Calculated properties

With HSE12s, we obtain for Ca2GdYLi4Pb4 [C2/m] a total magnetic moment per atom of 0.59 μB per atom.